Computed values

crystal; space group; system; functional; remark; result; expt.
Br6MnPt; R-3; -; r²SCAN; not the ground state; largest local magnetic moment (spin contribution) 4.516 Bohr magnetons; -
NiO6V2; C2/m; -; vdW-DF; -; largest local magnetic moment (spin contribution) 1.489 Bohr magnetons; -
rutile VO2; P42/mnm; -; HSE; -; largest local magnetic moment (spin contribution) 0.890 Bohr magnetons; -
Mn2Cd2SSe3; R3m; -; HSEsol; not the ground state; largest local magnetic moment (spin contribution) 4.651 Bohr magnetons; -
NiPt7; Fm-3m; -; GGA-PBEsol; -; "largest local magnetic moment (spin contribution) 0.904 Bohr magnetons; Poisson's ratio (Voigt–Reuss–Hill average) 0.360; isotropic aggregate VP 4.401 km/s; transverse sound velocity vt of the polycrystalline aggregate 2.059 km/s; θD from elastic constants 282.7 K"; -
CdLa2O6V; R-3; -; PBEsol+U; -; largest local magnetic moment (spin contribution) 0.950 Bohr magnetons; -
Sr2MnO2Cl2; I4/mmm; -; r²SCAN; -; largest local magnetic moment (spin contribution) 4.213 Bohr magnetons; -
CrF6Sb; R-3; shear strain of +1.5% between the [1-100] and [0001] directions; r2SCAN+rVV10; -; largest local magnetic moment (spin contribution) 2.566 Bohr magnetons; -
CrPt4V; Pmmm; under uniaxial strain of +3% in the [010] direction, other dimensions fixed; HSE; doubtful: the cells may be in different spin or electronic states, so their differences needn't come from the stated change; "largest local magnetic moment (spin contribution) 3.597 Bohr magnetons; total energy per atom referenced to zero strain 3.995 meV per atom; longitudinal stress in uniaxial tension (+) or compression (−) 4.955 GPa"; -
Mg3Mn3Se4Te2; P3m1; -; v2-sregTM; not the ground state; largest local magnetic moment (spin contribution) 4.415 Bohr magnetons; -
BaCoS2O8; C2/m; -; HISS; -; largest local magnetic moment (spin contribution) 2.739 Bohr magnetons; -
CaCr4MnSe8; F-43m; -; HLE16; -; largest local magnetic moment (spin contribution) 4.522 Bohr magnetons; -
CaMnF6; R-3; -; DFT-LDA; -; largest local magnetic moment (spin contribution) 2.787 Bohr magnetons; -
Ba2MnO6Sn; Fm-3m; -; PBEsol+U; not the ground state; largest local magnetic moment (spin contribution) 3.103 Bohr magnetons; -
CoGeMnZr; F-43m; using the TiMnCoGe cell parameters; r²SCAN; -; largest local magnetic moment (spin contribution) 0.000 Bohr magnetons; -
K2VMnF6; Fm-3m; -; r²SCAN; -; largest local magnetic moment (spin contribution) 4.386 Bohr magnetons; -
Ba2GaO6Ru; Fm-3m; -; v2-sregTM; not the ground state; largest local magnetic moment (spin contribution) 1.864 Bohr magnetons; -
CrTa3; Pm-3n; using the Mo3Cr cell parameters; r²SCAN; doubtful: two programs disagree under PBEsol; largest local magnetic moment (spin contribution) 1.915 Bohr magnetons; -
MnO6SnSr2; I4/m; -1.2% isotropic strain within the (001) plane; WC; -; largest local magnetic moment (spin contribution) 2.625 Bohr magnetons; -
ordered Cs0.5Rb1.5CuO2; Amm2; -; HSE; -; largest local magnetic moment (spin contribution) 0.488 Bohr magnetons; -
I3RbV; P6_3/mmc; -; PBEsol+SOC; not the ground state; "largest local magnetic moment (spin contribution) 2.615 Bohr magnetons; largest absolute orbital contribution to an atom's magnetic moment 0.031 Bohr magnetons"; ordered moment = 1.4 μB (for V, extrapolated to 0 K)
BrCl5K2Mn; I4mm; -; r2SCAN+rVV10; -; largest local magnetic moment (spin contribution) 3.025 Bohr magnetons; -
CsF6Os; R-3; -; DFT-LDA; -; largest local magnetic moment (spin contribution) 1.909 Bohr magnetons; -
NaFeO3; R-3c; on the lattice of NaRuO3; HSE; doubtful: the cell isn't fully relaxed; largest local magnetic moment (spin contribution) 4.119 Bohr magnetons; -